DFT results

formula  symmetry  functional  compression modulus [GPa]
rhombohedral MoFe3O6  R3, #146  r2SCAN+U  210
CsAgFeCrV2O9  P21/m  r2SCAN+U  50